At the r2SCAN level, Ba₂SbAs₃Bi₂ [P1] (remark: doubtful: the gap is so narrow that the bands may be inverted) shows an effective mass of electrons of 0.31 mₑ.
According to r²SCAN+D4, Mg2CdI6 [C2/m] has an effective mass of electrons of 0.81 mₑ.
According to BEEF-vdW, MgAg2GeS4 [I-4] has an effective mass of electrons of 0.21 mₑ.
At the LDA level, K₃H₃Br₂ClI₃ [P1] shows an effective mass of electrons of 0.35 mₑ.